Simulation summary

## K2NaInI4 (P2/m, no. 10), under uniaxial strain of +1.5% in the [010] direction, other dimensions fixed
DFT-HSE06 results
calculated direct band gap: 3.588 eV

## CaAgSeCl (R-3m)
DD-PBE0 results
calculated direct band gap: 3.049 eV